{"compound": "gas-phase protolysis MoH2(EtCp)2 + N2H4 → MoH2(NH2NH)(EtCp) + EtCpH", "system": "EtCpH: 1-ethylcyclopentadiene", "method": "ωB97X-D3(BJ)", "entropy change of the reaction at 298 K and 1 bar [J/(mol K)]": 30.4, "ΔZPVE from reactants to products [kJ mol⁻¹]": -6.6}
{"compound": "a 5-atom Nb cluster on a free monolayer of MoS2, with one top S in 16 missing", "system": "lowest form found, unreacted with the surface", "method": "r2SCAN+rVV10", "remark": "this method missed its lab check; each separated part has a vacancy of its own; rests on an intact structure that is metastable against reacting with the surface", "island binding energy per atom with respect to well-separated adatoms (> 0 if bound) [eV]": -0.67, "energy to remove one atom from the cluster as an isolated adatom [eV]": -0.83, "dissociation energy into adsorbed 3-atom and 2-atom clusters [eV]": 0.06}